DFT results

## hydroxylated m-HfO₂(1̄11) with terminal and bridging OH coverages of 2.3 and 2.3 nm⁻², surface Hf atom (bonded to 6 O, and to Cl of the adsorbate; 1.8 Å below the adsorbate-free surface's top heavy atom; one of 2 alike) beside intact adsorbed Si(nPr)Cl3, areal coverage of 0.76 per square nanometer
r2SCAN ΔSCF on r2SCAN+rVV10 geometries results
remark: its lab check passed, but had no case like this; at best metastable, as a reacted form is lower; less sure for a transition metal in a compound
core-level Hf 4f7/2 binding-energy shift (relative to the substrate's own line): 0.06 eV
initial-state part of the Hf 4f7/2 shift (relative to the substrate's own line): 0.05 eV
final-state (screening) part of the Hf 4f7/2 shift (relative to the substrate's own line): 0.01 eV